formula	case	theory	remark	result
bare Cu(100)	tricarbonyl(trimethylenemethane)ruthenium adsorbed on a full inhibitor layer of (dimethylamino)trimethylsilane (bound by SiMe3(NMe2) → SiC5H14N* + ½ H2; 2.0 per nm²), 1.01 nm² cell	transition-state theory on r2SCAN+rVV10	not checked against measurements; with estimated vibrations	log10 of the first-order rate constant for molecular desorption in s⁻¹ at 150 °C 11.9
amorphous HfO2 surface bearing 6.7 OH groups per nm²	(cyclopentadienyl)tris(dimethylamido)hafnium adsorbed on a full inhibitor layer of octylphosphonic acid (bound by OctPO3H2 + OH* → PC8H17O3* + H* + H2O; 5.0 per nm²), less one molecule per cell,, surface cell area 1.19 nm²	transition-state theory on HSE06-D3(BJ)//r2SCAN+rVV10	not checked against measurements; one patch of a glass that a learned potential made; the reference layer relaxed to a lower form; with estimated vibrations	log10 of the first-order rate constant for molecular desorption in s⁻¹ at 150 °C 11.6
methylated a-SiO2 representing SiOCH, with surface densities of 2.8 nm⁻² for Si-CH3 and 1.4 nm⁻² for OH	bis(N,N'-diisopropylacetamidinato)cobalt adsorbed on a full inhibitor layer of (dimethylamino)trimethylsilane (bound by SiMe3(NMe2) + H* → SiC3H9* + C2H7N; 0.7 per nm²), surface cell area 1.45 nm²	transition-state theory on HSE06-D3(BJ)//r2SCAN+rVV10	not checked against measurements; one patch of a glass that a learned potential made; the slab may have a lower form; with estimated vibrations	log10 of the first-order rate constant for molecular desorption in s⁻¹ at 150 °C 9.9; log10 of the first-order rate constant for molecular desorption in s⁻¹ at 250 °C 11.9
bare Ru(0001)	tris(tert-butoxy)(hydroxy)silane adsorbed on a full inhibitor layer of butanethiol (bound by BuSH → C4H9S* + ½ H2; 5.7 per nm²), less one molecule per cell,, 1.57 nm² cell	transition-state theory on r2SCAN+rVV10	not checked against measurements; with estimated vibrations	log10 of the first-order rate constant for molecular desorption in s⁻¹ at 150 °C 12.3
bare TiN(100)	dicarbonyl(cyclopentadienyl)(ethyl)ruthenium adsorbed on a full inhibitor layer of acetylacetone (enol) (bound by Hacac → C5H7O2* + ½ H2; 3.4 per nm²), 1.78 nm² cell	transition-state theory on optB88-vdW//r2SCAN+rVV10	not checked against measurements; its electronic state is in doubt; with estimated vibrations	log10 of the first-order rate constant for molecular desorption in s⁻¹ at 150 °C 11.4; log10 of the first-order rate constant for molecular desorption in s⁻¹ at 250 °C 12.7
clean molybdenum (110) surface	MoO2Cl2 adsorbed on a full inhibitor layer of CF3C2H4SH (bound by CF3C2H4SH → C3H4SF3* + ½ H2; 5.9 per nm²), less one molecule per cell,, surface cell area 1.54 nm²	transition-state theory on optB88-vdW//r2SCAN+rVV10	not checked against measurements; it binds more strongly between the inhibitors; the reference layer relaxed to a lower form; with estimated vibrations	log10 of the first-order rate constant for molecular desorption in s⁻¹ at 250 °C 12.8
amorphous MoO3 with 4.1 × 10¹⁴ OH/cm² (model of Mo native oxide)	H2O adsorbed on a full inhibitor layer of ethanol (bound by EtOH + OH* → C2H5O* + H2O; 3.4 per nm²), surface cell area 1.46 nm²	transition-state theory on ωB97M-V//r2SCAN+rVV10	r2SCAN+rVV10 missed its lab check on layers' densities and losses; one patch of a glass that a learned potential made	log10 of the first-order rate constant for molecular desorption in s⁻¹ at 150 °C 12.9
clean tungsten (110) surface	(cyclopentadienyl)tris(dimethylamido)hafnium adsorbed on a full inhibitor layer of octylphosphonic acid (bound by OctPO3H2 → PC8H18O3* + ½ H2; 5.4 per nm²), surface cell area 1.48 nm²	transition-state theory on r2SCAN+rVV10	not checked against measurements; with estimated vibrations	log10 of the first-order rate constant for molecular desorption in s⁻¹ at 150 °C 12.8
amorphous TiO2 surface bearing 4.1 OH groups per nm²	HfCl4 adsorbed on a full inhibitor layer of trimethoxy(propyl)silane (bound by Si(nPr)(OMe)3 + H* → SiC5H13O2* + CH4O; 2.0 per nm²), surface cell area 1.46 nm²	transition-state theory on rev-vdW-DF2//r2SCAN+rVV10	not checked against measurements; it binds more strongly between the inhibitors; one patch of a glass that a learned potential made; with estimated vibrations	log10 of the first-order rate constant for molecular desorption in s⁻¹ at 150 °C 3.3; log10 of the first-order rate constant for molecular desorption in s⁻¹ at 250 °C 6.1; log10 of the first-order rate constant for molecular desorption in s⁻¹ at 350 °C 7.9
Si(100)-(2×1), with one H on each dimer atom, carrying the product of RuO4 → RuO3* + O* (with further changes of bonds, opening one of the surface's Si-Si bonds, with one of its O inserted into a bond of the surface)	H2 adsorbed, surface cell area 1.18 nm²	transition-state theory on rev-vdW-DF2//r2SCAN+rVV10	not checked against measurements; the precursor's own reaction is doubtful; the reference surface relaxed to a lower form	log10 of the first-order rate constant for molecular desorption in s⁻¹ at 150 °C 12.8; log10 of the first-order rate constant for molecular desorption in s⁻¹ at 250 °C 12.8; log10 of the first-order rate constant for molecular desorption in s⁻¹ at 350 °C 12.7; log10 of the first-order rate constant for molecular desorption in s⁻¹ at 450 °C 12.7
4H-SiC(0001), with one H on each top Si atom	tricarbonyl(trimethylenemethane)ruthenium adsorbed, 0.98 nm² cell	transition-state theory on HSE06-D3(BJ)//r2SCAN+rVV10	not checked against measurements; on the hexagonally stacked one of this polytype's two terraces	log10 of the first-order rate constant for molecular desorption in s⁻¹ at 150 °C 12.6
(0001) surface of wurtzite CoO bearing 5.7 bridging OH groups per square nanometre, representing cobalt native oxide	HfCl4 adsorbed on a full inhibitor layer of butanethiol (bound by BuSH + OH* → C4H9S* + H2O; 5.7 per nm²), less one molecule per cell,, surface cell area 1.40 nm²	transition-state theory on optB88-vdW//r2SCAN+rVV10	not checked against measurements; this method nearly closes the oxide's gap; with estimated vibrations	log10 of the first-order rate constant for molecular desorption in s⁻¹ at 150 °C 7.9; log10 of the first-order rate constant for molecular desorption in s⁻¹ at 250 °C 9.9; log10 of the first-order rate constant for molecular desorption in s⁻¹ at 350 °C 11.1
amorphous WO3 with 4.1 OH per nm² (a model of tungsten's native oxide), carrying the product of O-H* + Mo(MeCp)(CO)2(NO) → O-Mo(CO)2(NO)* + MeCpH	H2 adsorbed, surface cell area 1.46 nm²	transition-state theory on optB88-vdW//r2SCAN+rVV10	not checked against measurements; includes a rearrangement of the surface; one patch of a glass that a learned potential made; the precursor's own reaction is doubtful	log10 of the first-order rate constant for molecular desorption in s⁻¹ at 150 °C 12.2; log10 of the first-order rate constant for molecular desorption in s⁻¹ at 250 °C 12.8
bare (001) face of TiSi2 in the C54 structure (Strukturbericht notation)	tetrakis(dimethylamido)hafnium adsorbed on a full inhibitor layer of 3-hexyne (bound by hexyne → C6H9* + H*; 2.6 per nm²), less one molecule per cell,, surface cell area 1.57 nm²	transition-state theory on optB88-vdW//r2SCAN+rVV10	not checked against measurements; the slab has a lower form; with estimated vibrations	log10 of the first-order rate constant for molecular desorption in s⁻¹ at 150 °C 1.1; log10 of the first-order rate constant for molecular desorption in s⁻¹ at 250 °C 5.5; log10 of the first-order rate constant for molecular desorption in s⁻¹ at 350 °C 8.5
amorphous Si3N4 with surface densities of 4.3 NH2 and 4.3 NH per nm²	(cyclopentadienyl)tris(dimethylamido)hafnium adsorbed on a full inhibitor layer of octylphosphonic acid (bound by OctPO3H2 + NH2* → PC8H18O3* + NH3; 4.3 per nm²), less one molecule per cell,, surface cell area 1.16 nm²	transition-state theory on optB88-vdW//r2SCAN+rVV10	not checked against measurements; one patch of a glass that a learned potential made; the reference layer relaxed to a lower form; the slab has a lower form; with estimated vibrations	log10 of the first-order rate constant for molecular desorption in s⁻¹ at 150 °C 8.9; log10 of the first-order rate constant for molecular desorption in s⁻¹ at 250 °C 10.9; log10 of the first-order rate constant for molecular desorption in s⁻¹ at 350 °C 12.2
amorphous Al2O3 surface bearing 7.2 OH groups per nm²	Mo(CO)6 adsorbed on a full inhibitor layer of trimethoxy(phenyl)silane (bound by SiPh(OMe)3 + H* → SiC8H11O2* + CH4O; 1.8 per nm²), surface cell area 1.11 nm²	transition-state theory on rev-vdW-DF2//r2SCAN+rVV10	not checked against measurements; one patch of a glass that a learned potential made; the slab has a lower form; with estimated vibrations	log10 of the first-order rate constant for molecular desorption in s⁻¹ at 150 °C 12.5
a-Si2N2O with NH2, OH and NH surface densities of 1.7, 3.4 and 3.4 nm⁻²	tetrakis(tert-butoxo)hafnium adsorbed, surface cell area 1.18 nm²	transition-state theory on rev-vdW-DF2//r2SCAN+rVV10	not checked against measurements; a lower, reacted state exists; crowded by its periodic images; one patch of a glass that a learned potential made; the slab has a lower form	log10 of the first-order rate constant for molecular desorption in s⁻¹ at 150 °C 11.4
Cp2MoH2-exposed amorphous Ta2O5 (4.7 OH·nm⁻²) carrying O-MoH(C5H5)2* from reaction with O-H*, with H2 released	H2 adsorbed, surface cell area 1.27 nm²	transition-state theory on rev-vdW-DF2//r2SCAN+rVV10	not checked against measurements; one patch of a glass that a learned potential made; the precursor's own reaction is doubtful; the slab has a lower form	log10 of the first-order rate constant for molecular desorption in s⁻¹ at 450 °C 13.1
hydroxylated monoclinic ZrO2(-111), with 4.5 bridging OH per nm², carrying the product of O-H* + Mo(MeCp)(CO)2(NO) → O-Mo(CO)2(NO)* + MeCpH	H2 adsorbed, 1.33 nm² cell	transition-state theory on optB88-vdW//r2SCAN+rVV10	not checked against measurements; the reference surface relaxed to a lower form	log10 of the first-order rate constant for molecular desorption in s⁻¹ at 150 °C 12.0; log10 of the first-order rate constant for molecular desorption in s⁻¹ at 250 °C 12.0; log10 of the first-order rate constant for molecular desorption in s⁻¹ at 350 °C 12.0; log10 of the first-order rate constant for molecular desorption in s⁻¹ at 450 °C 12.0
clean distorted cubic-phase TaN(100)	HfCl4 adsorbed on a full inhibitor layer of acetic acid (bound by AcOH → C2H3O2* + ½ H2; 5.2 per nm²), surface cell area 1.54 nm²	transition-state theory on optB88-vdW//r2SCAN+rVV10	not checked against measurements; its electronic state is in doubt; the ideal slab's distortion is peculiar to this cell; with estimated vibrations	log10 of the first-order rate constant for molecular desorption in s⁻¹ at 150 °C 12.5
Cu2O(100) with 5.6 bridging OH per nm² (a model of copper's native oxide), carrying the product of Ru(C6H6)(chd) → C12H13Ru* + H* (by C-H scission, and then H2O leaves to the gas, taking the surface's OH with it)	H2 adsorbed, surface cell area 1.43 nm²	transition-state theory on r2SCAN+rVV10	not checked against measurements; the precursor's own reaction is doubtful	log10 of the first-order rate constant for molecular desorption in s⁻¹ at 450 °C 13.1